When the etch step (*O)Si(OH)3 + H2O(g) → *OH + Si(OH)4(g) (H2O breaking the last Si-O back bond; once the site has reacted with 2 H2O) on amorphous SiO2 terminated with free OH groups at 1.4 per nm² (reacting Si initially has O nearest neighbors at 1.62, 1.63, 1.63 and 1.64 Å and loses its bond to the one at 1.64 Å, 1.45 nm² cell) is calculated with transition-state theory on r2SCAN+rVV10 (remark: this method missed its lab check on barriers; a higher saddle may lie on the way; one patch of a glass that a learned potential made; one site of one small amorphous model; the barrier may be largely the molecule's release from another site; the products lie above the transition state; the surface is metastable, as it has a lower form), the log10 reaction rate (s⁻¹ per free site, from gas, 1 Torr, 600 °C) is -2.2, the log10 of the forward rate constant (s⁻¹) at 25 °C, starting from the adsorbed reactant is -19.1, the log10 of the forward rate constant (s⁻¹) at 250 °C, starting from the adsorbed reactant is -5.2 and the log10 of the forward rate constant (s⁻¹) at 600 °C, starting from the adsorbed reactant is 2.3.
When the elementary step Ru(C6H6)* + O* -> Ru* + cyclo[CH(O)CHCHCHCHCH]* on the Ru(10-11) surface is calculated with harmonic transition-state theory on optB88-vdW//rev-vdW-DF2 (remark: the same calculation in rev-vdW-DF2 missed its lab check on barriers; an adsorbate's ring lies on the surface, and has nearly left its metal; the saddle is only one stage's, and another may be higher; DFT didn't follow the whole path), the log10 of the site-normalized forward rate constant in s⁻¹ at unit coverages, 200 °C is -10.0, the log10 of the site-normalized forward rate constant in s⁻¹ at unit coverages, 300 °C is -5.9 and the log10 of the site-normalized forward rate constant in s⁻¹ at unit coverages, 400 °C is -3.0.
When an O vacancy near the interface of GeO2 on Ge(001) (2.1 Å into the amorphous GeO2 from interface 1, total charge 0, reaction: Ge-Ge + H2O → Ge-OH + H-Ge) is calculated with RPBE (remark: one path at one site in one model; r2SCAN's zero-point terms may not suit the hybrids; not checked against measurements), the apparent reaction barrier measured from the isolated neutral site and gaseous H2O is 2.18 eV.
We ran DFT-HSE06 on the (La(Zr)–H(i)) defect complex in zircon-type ZrSiO4 (charge +1, spin 1/2, about C1 symmetry, nucleus: O with 1 Si at 1.68 Å, 1 Zr at 2.22 Å and 1 La at 2.58 Å, with the most spin) (remark: this charge is never the stable one) and found that its p-orbital spin population in the atom's PAW sphere is 0.426 electrons.
When the gas-phase ligand exchange Cu(dmap)2 + SiH2I2 → Cu(dmap)I + SiH2IOCH(CH2N(CH3)2)(CH3) (dmap: 1-dimethylamino-2-propoxide) is calculated with ωB97X-D3(BJ), the change in entropy from reactants to products at 298 K and 1 bar is 23.4 J/(mol K) and the reaction zero-point energy change ΔE_ZPE is 6.1 kJ mol⁻¹.
When Re(Al) in AlN (spin state with total moment 1 μB for defect charge +3 and 2 μB for defect charge +2) is calculated with HISS (remark: this method missed its lab check), the E(2+/3+) - E_VBM is 0.82 eV and the E_CBM - E(2+/3+) is 5.80 eV.
When Si2H6* dissociating to SiH3SiH2* + H* on Ni/Si-terminated NiSi(111) at 0.6 iPr-dad/nm² (1.54 nm² cell, iPr-dad: 1,4-diisopropyl-1,4-diazabutadiene) is calculated with harmonic transition-state theory on RPBE//rev-vdW-DF2 (remark: an adsorbed state may be short-lived; the reactant is unbound in this method, so this means little), the log10 kf(200 °C) in s⁻¹ is 12.9, the log10 kf(300 °C) in s⁻¹ is 13.0 and the log10 kf(400 °C) in s⁻¹ is 13.0.
When an ordered monolayer of the thiol C11H22S (R-SH → RS* + ½ H2, R = undec-10-enyl) on bare (111)-oriented gold surface (4.58 × 10¹⁴ molecules/cm², 1 per cell) is calculated with rev-vdW-DF2 (remark: this kind of calculation missed its lab check; without the metal adatoms that real thiolates bind; without the herringbone reconstruction), the monolayer thickness d between the uppermost atoms of the uncoated substrate and of the molecules, neglecting H is 12.9 angstrom.
When the (N(O)–W(Hf)) defect complex in ZrHfO4 in Pc (polar orthorhombic phase, Hf and Zr in alternate (001) planes, charge -1, spin 1, on the O site with 2 Hf and 2 Zr at a mean 2.19 Å, about C1 symmetry, nucleus: Zr with 7 O at 2.04 to 2.25 Å, 3.44 Å from the atom with the most spin) is calculated with DD-PBE0 on HSE06 geometries, the spin density integrated over the atom's Voronoi cell is 0.005 electrons.
When a single Ru adatom on one layer of pseudomorphic Ru on Ta(110) is calculated with RPBE (remark: not checked against measurements; the adatom is partly embedded, or the surface buckles under it; the clean slab's structure differs between functionals; the added element's arrangement is assumed), the energy barrier for the exchange mechanism with a surface atom is 0.443 eV.
When the third transition state in the aqueous cleavage of the Si-O bond of Si(NH2)2(OH)-OSiH3 (a cluster model of silicon oxynitride) by HF with HCl (3 further explicit waters, etchant at 1 mol/L, its parts already together, associative path; at this point: 3 H transfers) is calculated with ωB97M-V/SMD//B3LYP-D4, the Wiberg index of the scissile Si–O bond to the leaving group is 0.69, the intrinsic atomic orbital partial charge on the central silicon atom is 1.86 e and the intrinsic atomic orbital (IAO) charge of the departing oxygen is -1.02 e.
When Ga(Ge) in rutile GeO2 (spin state with total moment 1 μB for defect charge 0 and 0 μB for defect charge -1) is calculated with DFT-HSE06 (remark: such energies were too low in their lab check), the vertical transition energy for radiative electron capture, initial charge state 0 is 2.21 eV and the vertical photoionisation energy for hole release from charge state 0 is 1.56 eV.
When solid C10H24Cl2GeN6 (SMILES CN(C)C(=[N][Ge]([Cl])([Cl])[N]=C(N(C)C)N(C)C)N(C)C) (P21/c molecular crystal with 4 formula units in the primitive unit cell) is calculated with r2SCAN-D4//rev-vdW-DF2 (remark: the same calculation in rev-vdW-DF2 missed its lab check on differences between like compounds; melting and decomposition are ignored), the vapour pressure at 25 °C expressed as log₁₀(p/Pa) is -3.5, the vapour pressure at 125 °C expressed as log₁₀(p/Pa) is 1.9, the vapour pressure at 175 °C expressed as log₁₀(p/Pa) is 3.6, the vapour pressure at 225 °C expressed as log₁₀(p/Pa) is 5.0 and the temperature for a sublimation pressure of 1 Torr is 405 K.
When the etch step (*Si)2SiCl2 + Cl(g) → (*Si)SiCl3 + *Si• (Cl• breaking the Si-Si back bond; once the site has reacted with 1 Cl2) on Si(111), with one Cl on each top Si atom (1.15 nm² cell) is calculated with HSE06-D3(BJ)//r2SCAN+rVV10 (remark: this method missed its lab check on barriers; an adsorbed atom starts beneath the surface; includes the strain of a crowded layer; semilocal DFT tends to lower or remove radicals' barriers; without the halogen atom's spin-orbit coupling), the transition-state energy relative to the separated reactants is 0.15 eV.
When the transition state of the gas-phase abstraction Co(tmeda)Cl2 + NH2 → Co(CH3N(CH3)CH2CHN(CH3)CH3)Cl2 + NH3 (triplet path; tmeda: tetramethylethylenediamine) is calculated with ωB97X-D3(BJ) (remark: spin-contaminated), the C-H distance (breaking bond) is 1.19 angstrom, the breaking-bond C-H MBO is 0.72, the r(N–H) for the bond being formed is 1.61 angstrom and the Mayer bond order of the forming N-H bond is 0.26.
We ran HSE06 on r2SCAN geometries on F-43m GaP with [O_P] = 1.5×10²¹ cm⁻³ (6.25% of P sites) (periodic dopants in the neutral charge state, lattice vectors of the r2SCAN-relaxed undoped host, spin-orbit effects omitted) (remark: not checked against measurements) and found that its computed average majority-spin in-gap impurity band energy relative to the VBM is 1.60 eV, its computed bottom of the majority-spin impurity band in the band gap, measured from the valence band maximum is 0.94 eV, its computed top of the spin-up (majority) in-gap impurity band, referenced to the valence band top is 1.76 eV, its in-gap impurity band filling (majority spin) is 75 %, its O character of the majority-spin in-gap impurity band is 9 % and its fraction of the majority-spin in-gap impurity band localized on the nearest neighbors of O is 40 %.
When the reaction Si-O + NH3 → Si-NH2 + H-O of one molecule with one Si-O bond in amorphous phase of HfSiO4 (for cleavage of one typical 1.59 Å bond between the Si under attack (bound to 4 O) and the departing O (bound to 1 Si and 1 Hf, bond angle 157°)) is calculated with r2SCAN+rVV10 (remark: barely checked against measurements; a learned potential made the glass; probably about 0.2 eV too low, to judge by coupled cluster on molecules; the search is unsure in glasses with a metal; the attacked bond doesn't fully break; a higher saddle may lie on the way), the transition state energy ETS (referenced to the free gas and pristine glass) is 1.51 eV.
We ran r2SCAN ΔSCF on r2SCAN+rVV10 geometries on an F atom (bonded to Xe) of intact adsorbed XeF2 on bare m-ZrO2(-111) surface (surface coverage 0.75 nm⁻²) (remark: its lab check passed, but had no case like this; at best metastable, as a reacted form is lower; less sure, as electrons probably drifted into a level that the hole pulls down) and found that its F 1s BE (vs. E_vac of the adsorbate-free surface, one-point calibration to experiment) is 690.35 eV.
We ran LAK on r2SCAN geometries on an O atom (bonded to 1 In and 2 Ga; 3.66 Å from the defect) at interstitial H (charge +1; as a hydroxyl; nearest metals Ga at 2.3 Å, Ga at 2.6 Å, Ga at 2.8 Å, Ga at 2.8 Å and Ga at 2.8 Å) in amorphous In-Ga-O with In:Ga = 1:5 (remark: such values missed their lab check; a learned potential made the glass) and found that its C_Q (e²qQ/h) of ¹⁷O is 5.08 MHz.
We ran RPBE on rescaled r2SCAN geometries on an unsupported (110) film with a thickness of 2.94 nm, made of MoSi2 in I4/mmm (13-atomic-layer slab, ordered F adsorption on the top side at a coverage of 5.6 × 10¹⁴ atoms/cm²) (remark: this method missed its lab check on elements' work functions) and found that its (Φ_top + Φ_bottom)/2 is 4.75 eV.
When W_Zn-doped MgZnO2 (Pmc21) at 12.5% site fraction, 2.6×10²¹ W/cm³ (ordered alloy, periodic neutral dopants, undoped r2SCAN lattice, site symmetry m, no SOC) is calculated with DFT-r2SCAN (remark: not checked against measurements; the host is distorted throughout the cell; another form is close in energy, and other methods may prefer it; the valence band edge is ill-defined), the ΔE_VBM (doped − undoped, lowest sublevel, maj. spin) is -0.529 eV, the spectral wt. (lowest VB-edge sublevel, maj. spin) is 10 %, the doping-induced valence-band-edge shift ΔEv for the second-lowest split component (majority spin) is -0.078 eV and the spectral weight of the second-lowest VBM-derived level (majority spin) is 41 %.
When Sb2Te3 in R-3m (tetradymite structure, uniaxial tensile stress along [2-1-10]) is calculated with rev-vdW-DF2 (remark: past the first instability in r2SCAN+rVV10), the true stress at 7.5% elongation is 3.15 GPa, the true stress at 10% elongation is 3.85 GPa, the true stress at 12.5% elongation is 4.22 GPa, the true stress at 15% elongation is 4.49 GPa, the true stress at 17.5% elongation is 5.03 GPa and the true stress at 20% elongation is 5.69 GPa.
When Ti(C) in Si2CN4 in Aea2 (growth conditions Δμ_Ti = -3.99 eV and Δμ_C = 0 eV, measured from the elemental solids or gases) is calculated with r2SCAN with HSE06 band edges (remark: the host itself is unstable; the chemical potentials are unsure; not converged with the cell's size; not checked against measurements), the formation energy at the VBM for charge state +2 is 2.15 eV, the formation energy at the VBM for charge state +1 is 2.16 eV, the formation energy at the VBM for charge state 0 is 3.82 eV, the formation energy at the VBM for charge state -1 is 8.08 eV, the formation energy at the VBM for charge state -2 is 12.48 eV and the defect formation energy with EF halfway between the VBM and CBM is 3.82 eV.
When monoclinic P21/c HfO2 with 12.5% cation-site Al doping and 3.12% of O sites vacant for charge compensation (epitaxially strained to the (111) plane of the polar phase at 0% biaxial strain, in its own lowest-energy orientation, single Hf28Al4O62 SQS) is calculated with DFT (LDA) (remark: not checked against measurements; a more distorted form of the stress-free polar phase is lower), the energy relative to the polar orthorhombic Pca2_1 film is -6.4 meV per formula unit.
We ran DFT-r2SCAN on a Zn atom (bonded to 4 O and 1 H; to 4 O without the defect; 1.83 Å from the defect) at interstitial H (charge -1; as H on metal; nearest metals Zn at 1.5 Å, Zn at 1.8 Å, Zn at 2.1 Å, Zn at 2.7 Å and Zn at 3.1 Å) in amorphous In-Zn-O with In:Zn = 1:3 (remark: such values missed their lab check; a learned potential made the glass; usually not the lowest form at this charge) and found that its ⁶⁷Zn quadrupole coupling constant (C_Q) is -18.2 MHz and its EFG tensor asymmetry is 0.85.
We ran PBEsol on r2SCAN+rVV10 geometries on a short-circuited metal-insulator-metal stack (metal: W(110), insulator: wurtzite Al0.67Sc0.33N(0001)) (8 cation planes thick, ordered alloy with zigzag chains of the rarer cation, bcc W strained to fit the film, abrupt single-domain model, with 1 N added for each outermost cation at its top interface, polarized toward the top interface) (remark: not checked against measurements) and found that its electron barrier shift ΔΦe at the upper interface (nonstoichiometric minus stoichiometric) is 0.40 eV.
When the fourth transition state in the aqueous cleavage of the Si-N bond of SiF3-NHBH2 (a cluster model of SiBN) by acid hydrolysis with H3O⁺ (3 further explicit waters, etchant at 1 mol/L, associative path; at this point: Si-N breaks and H transfer) is calculated with B3LYP-D4/C-PCM, the Si–N distance to the leaving group is 2.906 angstrom and the absolute value of the imaginary frequency is 96 1/cm.
We ran r2SCAN+rVV10 on a 4-atom Fe cluster on monolayer WS2 (lowest form found, unreacted with the surface) (remark: this method missed its lab check; rests on an intact structure that is metastable against reacting with the surface) and found that its energy to remove one atom from the cluster as an isolated adatom is 1.79 eV and its E_2 + E_2 − EN (adsorbed clusters, N the total number of atoms) is 2.64 eV.
When a Ga atom (with a share of the trapped electrons; neighbours O at 1.88, 1.92 and 1.96 Å; nearest metal In at 2.77 Å; 1.6 Å from the defect) at an O vacancy (charge 0; the missing O was bonded to 2 In and 1 Ga; nearest metals Ga at 1.6 Å, In at 2.0 Å, In at 2.6 Å, In at 3.1 Å and In at 3.4 Å) in amorphous In-Ga-O with In:Ga = 2:1 is calculated with LAK on r2SCAN geometries (remark: such values missed their lab check; a learned potential made the glass), the gallium-71 quadrupolar coupling C_Q is -17.2 MHz and the EFG tensor asymmetry is 0.67.
We ran r2SCAN+rVV10 on the W/o-Hf0.5Zr0.5O2/W stack in short circuit ((001)-oriented Pca2_1 film, (110)-oriented metal) (8 cation planes thick, ordered alloy, bcc W strained to fit the film, abrupt single-domain model, polarization counted from cubic fluorite, with V in place of all the outermost cations and 1/2 O added for each outermost cation at its top interface, polarized toward the top interface) (remark: not checked against measurements) and found that its P⊥ (E = 0, mid-film structure, vs. cubic fluorite) is 62.0 μC/cm², its through-thickness strain in the middle of the film relative to bulk strained to the same in-plane lattice is -0.4 % and its avg. out-of-plane polar cation–anion offset (bulk) is 0.29 angstrom.
When an O atom (bonded to 2 In and 1 Zn at 1.90 to 2.09 Å) in amorphous In-Zn-O with In:Zn = 1:1 (quenched sample no. 6, free of defects) is calculated with r2SCAN with semicore states (remark: such values missed their lab check; a learned potential made the glass), the C_Q (e²qQ/h) of ¹⁷O is 4.95 MHz.
When CH3NH2* → CH3* + NH2* on Si/Ti-terminated Ti5Si3(0001) is calculated with harmonic transition-state theory on optB88-vdW//rev-vdW-DF2 (remark: the same calculation in rev-vdW-DF2 missed its lab check on barriers; the program warned about an electronic state), the log10 kf(200 °C) in s⁻¹ is 0.9, the log10 kf(300 °C) in s⁻¹ is 2.9, the log10 kf(400 °C) in s⁻¹ is 4.4, the log10 kb (s⁻¹ per site, unit coverages) at 300 °C is -14.3 and the log10 γ at 300 °C, γ = reaction probability per gas-surface collision is -1.6.